PW6B95-D3(BJ)//ωB97X-D3(BJ) predicts that the reactant complex of the gas-phase oxidative addition MoCp2 + N2H4 → Mo(NH2)2Cp2 (triplet) (remark: not checked against measurements) has a H − H(separated reactants) at 298 K of -16.6 kJ mol⁻¹.

r²SCAN-D4//ωB97X-D3(BJ) predicts that the reactant complex of the gas-phase silylation Cu(dmap)2 + SiHCl3 → Cu(SiCl3)(dmap) + Hdmap (doublet; Hdmap: 1-dimethylamino-2-propanol, dmap: 1-dimethylamino-2-propoxide) (remark: not checked against measurements) has a H − H(separated reactants) at 298 K of -21.8 kJ mol⁻¹.

ωB97M-V//ωB97X-D3(BJ) predicts that the reactant complex for gas-phase abstraction from RhH(PF3)4 by CH3 to give Rh(PF3)4 and CH4 (doublet) (remark: not checked against measurements) has a H − H(separated reactants) at 298 K of -8.4 kJ mol⁻¹.

r²SCAN-D4//ωB97X-D3(BJ) (ωB97X-V for some structures) gives the reactant complex of the gas-phase ligand exchange WOF4 + Al(CH3)2Cl → WOClF3 + Al(CH3)2F (singlet) (remark: not checked against measurements) a H − H(separated reactants) at 298 K of -80.9 kJ mol⁻¹.

r²SCAN-D4//ωB97X-D3(BJ) predicts that the RuHCl3···Al(CH3)2Cl product complex formed by gas-phase ligand exchange between RuCl4 and AlH(CH3)2 (singlet) (remark: not checked against measurements; a ground state's spin is unsure; spin-contaminated) has a H − H(separated reactants) at 298 K of -252.2 kJ mol⁻¹.

PW6B95-D3(BJ)//ωB97X-D3(BJ) predicts that the CuI···H2O2 precursor complex on the gas-phase protolysis pathway to Cu(OOH) + HI (singlet) (remark: not checked against measurements) has a H − H(separated reactants) at 298 K of -78.9 kJ mol⁻¹.

r²SCAN-D4//ωB97X-D3(BJ) predicts that the MoBr4···N2H4 precursor complex on the gas-phase protolysis pathway to Mo(NH2NH)Br3 + HBr (triplet) (remark: not checked against measurements) has a H − H(separated reactants) at 298 K of -110.1 kJ mol⁻¹.

PW6B95-D3(BJ)//ωB97X-D3(BJ) gives the pre-reactive complex for gas-phase ligand exchange between ReCl5 and Zn(C2H5)2 to form Re(C2H5)Cl4 and Zn(C2H5)Cl (triplet) (remark: not checked against measurements; strong spin-orbit coupling is left out) a H − H(separated reactants) at 298 K of -28.0 kJ mol⁻¹.

PW6B95-D3(BJ)//ωB97X-D3(BJ) predicts that an intermediate species in the vapor-phase ligand exchange of WBr5 with Al(CH3)2Cl producing WBr4Cl and Al(CH3)2Br (doublet, with both the old and the new bonds) (remark: not checked against measurements; strong spin-orbit coupling is left out) has a H − H(separated reactants) at 298 K of -102.2 kJ mol⁻¹.

r²SCAN-D4//ωB97X-D3(BJ) gives the product complex of the gas-phase ligand exchange Cu(P(CH3)3)(acac) + Al(CH3)3 → Cu(P(CH3)3)(CH3) + Al(acac)(CH3)2 (singlet; acac: acetylacetonate) (remark: not checked against measurements) a H − H(separated reactants) at 298 K of -144.9 kJ mol⁻¹.

PW6B95-D3(BJ)//ωB97X-D3(BJ) gives the reactant complex of the gas-phase protolysis Pt(CH3)(cod)Cl + HCl → Pt(cod)Cl2 + CH4 (singlet; cod: 1,5-cyclooctadiene) (remark: not checked against measurements) a H − H(separated reactants) at 298 K of -30.4 kJ mol⁻¹.

PBE0-D3(BJ)//ωB97X-D3(BJ) predicts that the pre-reactive complex of the abstraction Al(CH3)3 + O → Al(CH2)(CH3)2 + OH in the gas phase (triplet) (remark: not checked against measurements) has a H − H(separated reactants) at 298 K of -163.0 kJ mol⁻¹.